Calculated properties

Ti-doped polar orthorhombic ZrO$_{2}$ (Pca2₁) with Ti on 6.25% of cation sites, ε$_{biax}$ = 0%, (001) film, one Zr$_{30}$Ti$_{2}$O$_{64}$ SQS, monodomain, axes: 1 long, 3 along P (P = 0 in fluorite) by r²SCAN (remark: not checked against measurements) -> stiffness matrix element C44 80 GPa, stiffness matrix element C55 68 GPa, stiffness matrix element C66 111 GPa
polar orthorhombic (Pca21) ZrO2 with Ba on 3.12% of the cation sites and compensating vacancies on 1.56% of the O sites, (001) film at +2% biaxial strain, one quasi-random Zr31BaO63 cell, single domain, axis 1 the long one and 3 along the polarization as counted from fluorite by GGA-PBEsol (remark: not checked against measurements) -> stiffness matrix element C44 73 GPa, stiffness matrix element C55 59 GPa, stiffness matrix element C66 86 GPa
polar orthorhombic (Pca2_1) ZrO$_{2}$, Si on 6.25% of cation sites, uncompensated O vacancies on 3.12% of O sites, zero stress, single Zr$_{30}$Si$_{2}$O$_{62}$ SQS, single domain, axis 1 ∥ long axis, axis 3 ∥ P (fluorite reference) by r²SCAN (remark: not checked against measurements) -> stiffness matrix element C44 76 GPa, stiffness matrix element C55 49 GPa, stiffness matrix element C66 88 GPa
polar orthorhombic (Pca21) ZrO2 with Ga on 6.25% of the cation sites and compensating vacancies on 1.56% of the O sites, (001) film at -3% biaxial strain, one quasi-random Zr30Ga2O63 cell, single domain, axis 1 the long one and 3 along the polarization as counted from fluorite by GGA-PBEsol (remark: not checked against measurements) -> stiffness matrix element C44 70 GPa, stiffness matrix element C55 73 GPa, stiffness matrix element C66 122 GPa
polar orthorhombic (Pca21) HfO$_{2}$ with La on 6.25% of the cation sites and compensating vacancies on 1.56% of the O sites, ε$_{biax}$ = +2%, (111) film, one Hf$_{30}$La$_{2}$O$_{63}$ SQS, monodomain, axes: 1 long, 3 along P (P = 0 in fluorite) by GGA-PBEsol (remark: not checked against measurements) -> stiffness matrix element C44 76 GPa, stiffness matrix element C55 55 GPa, stiffness matrix element C66 94 GPa
polar Pca2₁ ZrO$_{2}$ with cation-site fractions of 12.5% Y and 6.25% Mo, zero stress, single Zr$_{26}$Y$_{4}$Mo$_{2}$O$_{64}$ SQS, single domain, axis 1 ∥ long axis, axis 3 ∥ P (fluorite reference) by DFT-LDA (remark: not checked against measurements) -> stiffness matrix element C44 79 GPa, stiffness matrix element C55 77 GPa, stiffness matrix element C66 110 GPa
polar Pca2₁ ZrO$_{2}$ with cation-site fractions of 12.5% In and 12.5% Nb, zero stress, single Zr$_{24}$In$_{4}$Nb$_{4}$O$_{64}$ SQS, single domain, axis 1 ∥ long axis, axis 3 ∥ P (fluorite reference) by r²SCAN (remark: not checked against measurements) -> stiffness matrix element C44 80 GPa, stiffness matrix element C55 68 GPa, stiffness matrix element C66 107 GPa
polar orthorhombic (Pca21) ZrO2 with Gd on 3.12% of the cation sites, Sc on 3.12% of the cation sites and compensating vacancies on 1.56% of the O sites, stress-free, one quasi-random Zr30GdScO63 cell, single domain, axis 1 the long one and 3 along the polarization as counted from fluorite by GGA-PBEsol (remark: not checked against measurements) -> stiffness matrix element C44 76 GPa, stiffness matrix element C55 75 GPa, stiffness matrix element C66 108 GPa